Computed values

| Compound | System | Theory | Remark | Result |
|---|---|---|---|---|
| reaction of [NbO(OH)₃(H₂O)₂] with HF in water to give [NbOF(OH)₂(H₂O)₂] and H₂O | - | r2SCAN-D4/SMD//B3LYP-D4 with no outer waters | not checked against measurements, and ωB97M-V/SMD's mean absolute error on binding constants is 8.1 log units | log10 of the equilibrium constant at 25 °C 10.1 |
| aqueous equilibrium [VO(OH)3] + H3PO4 + H2O ⇌ [VO2(H2PO4)(H2O)3] | ligand, in any protonation state: phosphate | PBE0-D3(BJ)/SMD//B3LYP-D4 with 12 explicit outer waters | not checked against measurements, and ωB97M-V/SMD's mean absolute error on binding constants is 1.8 log units | log10 of the equilibrium constant at 25 °C -4.4 |
| ligand exchange reaction [PtCl₅(OH)]²⁻ + Cl⁻ + H⁺ → [PtCl₆]²⁻ + H₂O in water | - | ωB97M-V/SMD//B3LYP-D4 with 12 explicit outer waters | not checked against measurements, and ωB97M-V/SMD's mean absolute error on binding constants is 1.8 log units | log10 of the equilibrium constant at 25 °C 4.8; standard Gibbs energy of reaction at 25 °C -27.2 kJ/mol |
| reaction of [MoO(O₂)₂(H₂O)₂] with H₂O₂ in water to give [MoO(H₂O₂)(O₂)₂(H₂O)] and H₂O | ligand, in any protonation state: peroxide | DLPNO-CCSD(T)/CBS//B3LYP-D4 plus ωB97M-V/SMD solvation with no outer waters | not checked against measurements, and ωB97M-V/SMD's mean absolute error on binding constants is 8.1 log units | log10 of the equilibrium constant at 25 °C -3.5 |
| ligand exchange between [GeF₄(OH)₂]²⁻ and HF in water (yielding [GeF₅(OH)]²⁻ + H₂O) | - | ωB97M-V/SMD//B3LYP-D4 with 12 explicit outer waters plus a DLPNO-CCSD(T) correction found without them | not checked against measurements, and ωB97M-V/SMD's mean absolute error on binding constants is 1.8 log units | log10 of the equilibrium constant at 25 °C 5.6 |
| the aqueous equilibrium [MoO(O2)2(OH)(H2O)]⁻ + H2O2 ⇌ [MoO(HO2)(O2)2(H2O)]⁻ + H2O | ligand, in any protonation state: peroxide | ωB97M-V/SMD//B3LYP-D4 with 12 explicit outer waters | not checked against measurements, and ωB97M-V/SMD's mean absolute error on binding constants is 1.8 log units | log10 of the equilibrium constant at 25 °C 1.8; standard Gibbs energy of reaction at 25 °C -10.5 kJ/mol |
| the aqueous equilibrium [ZrCl(OH)3(H2O)2] + Cl⁻ + H⁺ ⇌ [ZrCl2(OH)2(H2O)2] + H2O | - | ωB97M-V/SMD//B3LYP-D4 with no outer waters and a literature proton hydration energy | not checked against measurements, and ωB97M-V/SMD's mean absolute error on binding constants is 8.1 log units | log10 of the equilibrium constant at 25 °C 6.2; standard Gibbs energy of reaction at 25 °C -35.5 kJ/mol |
| reaction [Sb(OH)₃] + C₃H₄O₄ ⇌ [Sb(C₃H₂O₄)(OH)(H₂O)₂] in aqueous solution | ligand, in any protonation state: malonate | ωB97M-V/SMD//B3LYP-D4 with 12 explicit outer waters | not checked against measurements, and ωB97M-V/SMD's mean absolute error on binding constants is 1.8 log units | log10 of the equilibrium constant at 25 °C 3.0; standard Gibbs energy of reaction at 25 °C -17.2 kJ/mol |
| reaction [Hf(OH)₄(H₂O)₂] + C₃H₇NO₂ ⇌ [Hf(C₃H₆NO₂)(OH)₃(H₂O)] + 2 H₂O in aqueous solution | ligand, in any protonation state: L-alaninate | PBE0-D3(BJ)/SMD//B3LYP-D4 with 12 explicit outer waters | not checked against measurements, and ωB97M-V/SMD's mean absolute error on binding constants is 1.8 log units | log10 of the equilibrium constant at 25 °C 2.8 |
| reaction of [Ge(OH)₄] with C₄H₆O₆ in water to give [Ge(C₄H₄O₆)(OH)₂(H₂O)] and H₂O | ligand, in any protonation state: L-tartrate | ωB97M-V/SMD//B3LYP-D4 with no outer waters | not checked against measurements, and ωB97M-V/SMD's mean absolute error on binding constants is 8.1 log units | log10 of the equilibrium constant at 25 °C -0.2; standard Gibbs energy of reaction at 25 °C 0.9 kJ/mol |
| the aqueous equilibrium [Ti(OH)4(H2O)2] + C3H4O4 ⇌ [TiO(C3H2O4)(H2O)3] + 2 H2O | ligand, in any protonation state: malonate | ωB97M-V/SMD//B3LYP-D4 with no outer waters | not checked against measurements, and ωB97M-V/SMD's mean absolute error on binding constants is 8.1 log units | log10 of the equilibrium constant at 25 °C 8.3; standard Gibbs energy of reaction at 25 °C -47.2 kJ/mol |
| reaction [Hf(OH)₄(H₂O)₂] + C₆H₆O₂ ⇌ [Hf(C₆H₄O₂)(OH)₂(H₂O)₂] + 2 H₂O in aqueous solution | ligand, in any protonation state: catecholate | ωB97M-V/SMD//B3LYP-D4 with 12 explicit outer waters plus a DLPNO-CCSD(T) correction found without them | not checked against measurements, and ωB97M-V/SMD's mean absolute error on binding constants is 1.8 log units | log10 of the equilibrium constant at 25 °C 7.1 |
| reaction [TaO(OH)₃(H₂O)₂] + C₇H₅NO₄ ⇌ [Ta(C₇H₃NO₄)(OH)₃(H₂O)] + 2 H₂O in aqueous solution | ligand, in any protonation state: dipicolinate | LC-ωPBE-D3(BJ)/SMD//B3LYP-D4 with no outer waters | not checked against measurements, and ωB97M-V/SMD's mean absolute error on binding constants is 8.1 log units | log10 of the equilibrium constant at 25 °C 16.7 |
| aqueous equilibrium [Hf(OH)4(H2O)2] + C2F3O2⁻ + H⁺ ⇌ [Hf(C2F3O2)(OH)3(H2O)3] | ligand, in any protonation state: trifluoroacetate | ωB97M-V/SMD//B3LYP-D4 with 12 explicit outer waters | not checked against measurements, and ωB97M-V/SMD's mean absolute error on binding constants is 1.8 log units | log10 of the equilibrium constant at 25 °C 7.1; standard Gibbs energy of reaction at 25 °C -40.4 kJ/mol |
| ligand substitution in aqueous medium ([Hf(OH)₄(H₂O)₂] + H⁺ + HSO₄⁻ ⇄ [Hf(SO₄)(OH)₂(H₂O)₃] + H₂O) | ligand, in any protonation state: sulfate | DLPNO-CCSD(T)/CBS//B3LYP-D4 plus ωB97M-V/SMD solvation with no outer waters and a literature proton hydration energy | not checked against measurements, and ωB97M-V/SMD's mean absolute error on binding constants is 8.1 log units | log10 of the equilibrium constant at 25 °C 11.1 |
| reaction of [MoOF₄(H₂O)] with HF in water to give [MoOF₄(HF)] and H₂O | - | ωB97M-V/SMD//B3LYP-D4 with no outer waters | not checked against measurements, and ωB97M-V/SMD's mean absolute error on binding constants is 8.1 log units | log10 of the equilibrium constant at 25 °C -6.5; standard Gibbs energy of reaction at 25 °C 37.1 kJ/mol |
| aqueous equilibrium [SiO(OH)3]⁻ + C2H4O2 ⇌ [Si(C2H3O2)(OH)4]⁻ | ligand, in any protonation state: acetate | ωB97M-V/SMD//B3LYP-D4 with 12 explicit outer waters | not checked against measurements, and ωB97M-V/SMD's mean absolute error on binding constants is 1.8 log units | log10 of the equilibrium constant at 25 °C -1.5; standard Gibbs energy of reaction at 25 °C 8.8 kJ/mol |
| the aqueous equilibrium [WO2(OH)2(H2O)2] + C9H7NO ⇌ [WO2(C9H6NO)(OH)(H2O)] + 2 H2O | ligand, in any protonation state: 8-hydroxyquinolinate | ωB97M-V/SMD//B3LYP-D4 with no outer waters | not checked against measurements, and ωB97M-V/SMD's mean absolute error on binding constants is 8.1 log units | log10 of the equilibrium constant at 25 °C 7.2; standard Gibbs energy of reaction at 25 °C -41.1 kJ/mol |
| reaction [VO(OH)₃] + C₂H₄O₂ ⇌ [VO(C₂H₃O₂)(OH)₂(H₂O)] in aqueous solution | ligand, in any protonation state: acetate | r2SCAN-D4/SMD//B3LYP-D4 with 12 explicit outer waters | not checked against measurements, and ωB97M-V/SMD's mean absolute error on binding constants is 1.8 log units | log10 of the equilibrium constant at 25 °C -3.2 |
| reaction [Sn(OH)₄(H₂O)₂] + C₆H₆O₂ ⇌ [Sn(C₆H₄O₂)(OH)₂(H₂O)₂] + 2 H₂O in aqueous solution | ligand, in any protonation state: catecholate | ωB97M-V/SMD//B3LYP-D4 with no outer waters | not checked against measurements, and ωB97M-V/SMD's mean absolute error on binding constants is 8.1 log units | log10 of the equilibrium constant at 25 °C 4.7; standard Gibbs energy of reaction at 25 °C -27.1 kJ/mol |
| complex formation in aqueous solution according to [VO₂(H₂O)₄]⁺ + C₆H₆O₂ ⇄ [VO(C₆H₅O₂)(OH)(H₂O)₂]⁺ + 2 H₂O | ligand, in any protonation state: catecholate | ωB97M-V/SMD//B3LYP-D4 with no outer waters | not checked against measurements, and ωB97M-V/SMD's mean absolute error on binding constants is 8.1 log units | log10 of the equilibrium constant at 25 °C 0.5; standard Gibbs energy of reaction at 25 °C -2.7 kJ/mol |
| reaction of [TiO(H₂O)₅]²⁺ with C₆H₆O₂ in water to give [Ti(C₆H₅O₂)(OH)(H₂O)₄]²⁺ and H₂O | ligand, in any protonation state: catecholate | LC-ωPBE-D3(BJ)/SMD//B3LYP-D4 with no outer waters | not checked against measurements, and ωB97M-V/SMD's mean absolute error on binding constants is 8.1 log units | log10 of the equilibrium constant at 25 °C -4.1 |
| the aqueous equilibrium [Sb(OH)3] + C6H6O2 ⇌ [Sb(C6H4O2)(OH)(H2O)] + H2O | ligand, in any protonation state: catecholate | ωB97M-V/SMD//B3LYP-D4 with 12 explicit outer waters | not checked against measurements, and ωB97M-V/SMD's mean absolute error on binding constants is 1.8 log units | log10 of the equilibrium constant at 25 °C 2.8; standard Gibbs energy of reaction at 25 °C -15.9 kJ/mol |
| the aqueous equilibrium [VO(OH)3] + C2H2O4 ⇌ [VO(C2O4)(OH)(H2O)2] | ligand, in any protonation state: oxalate | ωB97M-V/SMD//B3LYP-D4 with 12 explicit outer waters plus a DLPNO-CCSD(T) correction found without them | not checked against measurements, and ωB97M-V/SMD's mean absolute error on binding constants is 1.8 log units; a large T1 diagnostic | log10 of the equilibrium constant at 25 °C 7.6 |